formula, system, theory, remark, C_Q (e²qQ/h) of ¹⁷O [MHz]
amorphous indium gallium oxide with an atomic In:Ga ratio of 2:1, "O atom (bonded to 3 In and 1 Ga at 1.93 to 2.29 Å) (the higher in coupling of 2 such), quenched sample no. 2, free of defects", LAK on r²SCAN geometries, such values missed their lab check; a learned potential made the glass, 1.84
a-In–Ga–Zn–O with cation ratio In:Ga:Zn = 3:2:1, "O atom (bonded to 1 In, 1 Ga and 1 Zn at 1.84 to 2.00 Å), quenched sample no. 1, free of defects", r²SCAN with semicore states, such values missed their lab check; a learned potential made the glass, 5.44